* zinc-blende SiGe, -2.25% biaxial strain in the (001) plane, other dimensions held: GGA-PBE strain-induced change in total energy 12.99 meV atom⁻¹, average in-plane stress (tensile positive) -4.402 GPa
* NaF2, 2D sheet: GGA-PBEsol (remark: doubtful) workfunction 6.33 eV
* Ta6CP5 (P2/m): SevenNet-l3i5 (machine-learned potential) G_VRH 52.51 GPa, polycrystalline Young's modulus (Hill) 142.1 GPa
* VS2, sheet: GGA-PBE magnetic moment 0.33 μB per atom
* RbPb2I5 (I4/mcm): GGA-PBEsol (remark: doubtful) electron effective mass m* 0.37 m0
* RePtS4 (P2/m): PBE+D3(BJ) theoretical E_gap 0.00 eV
* B5P2As2Sb (I-4m2): PW91 (remark: doubtful: it includes the strain energy of another functional's geometry) enthalpy of formation -0.02 eV per atom
* RbLaRu2O6 (P4/mmm), on the lattice of KLaRu2O6: DFT-LDA theoretical E_gap 0.00 eV
* Sc6InN7 (R-3m), +0.75% uniaxial strain along [11-20]: GGA-PBE (remark: doubtful: the gap is so narrow that the bands may be inverted) reciprocal of the direction-averaged inverse hole effective mass 0.389 m0
* Mg2GeSiN4 (Pc): PET-OMat-S (machine-learned potential) (remark: without LO-TO splitting) top zone-centre optical mode 853 1/cm
* cubic perovskite potassium trifluorozincate (Pm-3m), -2.4% uniaxial strain along [001]: GGA-PBE theoretical min. direct gap 5.289 eV
* fcc gold: GGA-PBE N(E) within ~0.2 eV of E_F 0.281 states/eV per atom, average Fermi velocity 13.48 10⁵ m/s, G_VRH 20.72 GPa, polycrystalline Young's modulus (Hill) 59.35 GPa, C11 162.1 GPa, C12 138.5 GPa [experimental value: shear modulus 27.6 GPa, Young's modulus 79 GPa (fcc), C11 186 GPa (fcc, single crystal, 298 K), C12 157 GPa (single crystal, 298 K, adiabatic)]